AcLiNH (space group P4/nmm)
functional: r2SCAN
atomic volume: 14.4 Å3/atom

Pt5NiV4 (space group P4/mmm)
functional: r2SCAN
atomic volume: 13.9 Å3/atom

Sn2GaPd4 (space group P1)
functional: r2SCAN
atomic volume: 17.2 Å3/atom

CrP4O12 (space group P21)
functional: r2SCAN+U
atomic volume: 14.4 Å3/atom